NiCuAl2 (space group P4/mmm) by revPBE → density of states within about 0.2 eV of the Fermi level 0.240 states/eV per atom, mean Fermi velocity 8.694 10⁵ m/s
rutile germania (space group P42/mnm), -2.4% biaxial strain in the (001) plane by PBEsol → lattice constant a 4.324 Å, lattice constant c 2.934 Å, density 6.335 g/cm³, mean distance to the nearest neighbour 1.865 Å, shortest distance from Ge to its first shell of neighbours 1.865 Å, longest distance from Ge to its first shell of neighbours 1.890 Å; vs experiment: unstrained GeO2 (tetragonal, P42/mnm): a = 4.4, c = 2.9 Å, density 6.239 g/cm³ (298 K)